Calculated properties

We ran r²SCAN-L on monoclinic ordered Sn₀.₁Si₀.₇Ge₀.₂ (space group No. 8) (remark: doubtful: it includes the strain energy of another functional's geometry) and found that its formation energy from the elements is 0.06 eV atom⁻¹.
We ran rVV10 on HfSSe (space group Pmn21) and found that its formation energy from the elements is -1.48 eV atom⁻¹.
We ran optB88-vdW on ScCu2 (space group P6/mmm) and found that its theoretical bandgap energy is 0.00 eV.
We ran HSE06 on PtSi2 (space group Fm-3m) and found that its near-Fermi-level density of states (DOS, window half-width ≈ 0.2 eV) is 0.231 states/eV per atom.
When hexagonal SrPt₂Al₉ (space group No. 191) is calculated with MACE-MPA-0 (machine-learned potential) (remark: without LO-TO splitting), the highest-frequency Γ mode without LO–TO splitting is 478 1/cm.
When Ti2VC (space group P63/mmc) is calculated with HSE06, the formation energy from the elements is -0.39 eV atom⁻¹.
When Zn2SeTe (space group P4/mmm) is calculated with PET-OMat-S (machine-learned potential), the C44 is 27.65 GPa, the polycrystalline Poisson's ratio ν (Hill average) is 0.300, the longitudinal wave velocity of the polycrystalline aggregate is 4.048 km s⁻¹, the shear sound speed (polycrystalline) is 2.164 km s⁻¹ and the elastic Debye temperature θD is 257.4 K.
When tetragonal LaRhGa₆ (space group No. 123) is calculated with optB88-vdW, the near-Fermi-level density of states (DOS, window half-width ≈ 0.2 eV) is 0.353 states/eV per atom.